Computed values

crystal  system  functional  remark  result
clean (001) surface of silicon with 2×1 periodicity  neutral Te atom on Si's site, slab model with a 2.36 nm² lateral cell  RPBE//r2SCAN+rVV10  r2SCAN+rVV10 missed its lab check; a structure isn't fully relaxed; includes a rearrangement of the surface; may include the trapping of the dopant's carrier  ΔE(9→top), negative when favorable -3.28 eV; E$_{seg}$(9→3), site below a dimer row, negative = favourable -0.71 eV; E$_{seg}$, 9th → 4th layer, under a dimer row (negative if favorable) -1.24 eV
monoclinic hafnia  N–Cu defect pair (N$_{O}$–Cu$_{i}$), charge -1, spin 1/2, on the O site with 4 Hf at a mean 2.20 Å, about C1 symmetry, nucleus: Hf with 7 O at 2.09 to 2.24 Å and 1 Cu at 2.72 Å, 2.72 Å from the atom with the most spin  PBEsol on HSE06 geometries  this charge is never the stable one  integrated spin magnetization in the atom's Voronoi volume 0.092 electrons